Calculations on ScCd₂ (P6/mmm) (external pressure of 3 GPa) with r2SCAN yield a density of states within about 0.2 eV of the Fermi level of 0.696 states/eV per atom and a mean Fermi velocity of 5.154 10⁵ m/s.

Calculations on Heusler Rh₂MnSn (Fm3̄m) with TPSS yield a density of states within about 0.2 eV of the Fermi level of 0.434 states/eV per atom, a mean Fermi velocity of 4.530 10⁵ m/s, a spin polarisation near the Fermi level of 23.05 % and a largest spin moment on one atom of 3.824 μB.

Calculations on In₃Sb (Pmm2) with LDA yield a density of states within about 0.2 eV of the Fermi level of 0.428 states/eV per atom and a mean Fermi velocity of 8.885 10⁵ m/s.

Calculations on LaScN₂ (P4/mmm) with r2SCAN (remark: doubtful) yield a density of states within about 0.2 eV of the Fermi level of 0.070 states/eV per atom.

With PBE, we obtain for ZrOHCl (Pmm2) (+1.6% biaxial strain parallel to (001)) a density of states within about 0.2 eV of the Fermi level of 0.576 states/eV per atom, a mean Fermi velocity of 2.116 10⁵ m/s, an energy relative to the unstrained cell of 3.703 meV/atom and a mean in-plane stress, positive in tension of 2.820 GPa.

Calculations on VW (Cmmm) (-1.5% biaxial strain in the (001) plane) with PBEsol yield a density of states within about 0.2 eV of the Fermi level of 0.905 states/eV per atom and a mean Fermi velocity of 4.899 10⁵ m/s.

With r²SCAN+rVV10, we obtain for MnFeTe₂ (P3̄m1) a density of states within about 0.2 eV of the Fermi level of 0.319 states/eV per atom, a spin polarisation near the Fermi level of 72.35 % and a largest spin moment on one atom of 3.880 μB.

Calculations on SrPdO₂ (P4/mmm) (+1% biaxial strain parallel to (100)) with PBEsol yield a density of states within about 0.2 eV of the Fermi level of 0.525 states/eV per atom, a mean Fermi velocity of 2.537 10⁵ m/s, an energy relative to the unstrained cell of 1.620 meV/atom and a mean in-plane stress, positive in tension of 1.928 GPa.

With PBEsol, we obtain for AgInO (P4/mmm) (at 2.5 GPa) (remark: doubtful) a density of states within about 0.2 eV of the Fermi level of 0.147 states/eV per atom.

Calculations on ZnSnN2 (P-6m2) with RPBE+D3 yield a density of states within about 0.2 eV of the Fermi level of 0.262 states/eV per atom and a mean Fermi velocity of 2.908 10⁵ m/s.

With r2SCAN, we obtain for CoAu₃ (Pm3̄m) (remark: not the ground state) a density of states within about 0.2 eV of the Fermi level of 0.378 states/eV per atom, a mean Fermi velocity of 7.560 10⁵ m/s, a spin polarisation near the Fermi level of -15.90 % and a largest spin moment on one atom of 2.005 μB.

With LDA, we obtain for rock-salt LaS (Fm-3m) a density of states within about 0.2 eV of the Fermi level of 0.556 states/eV per atom and a mean Fermi velocity of 7.100 10⁵ m/s.